CaCO3 in Pnma by HSE06 => computed E_g^dir 6.90 eV, computed band gap including spin-orbit coupling 6.90 eV
monoclinic Sr2YbOsO6 in P21/c by r2SCAN => computed E_g^dir 0.23 eV, computed band gap including spin-orbit coupling 0.25 eV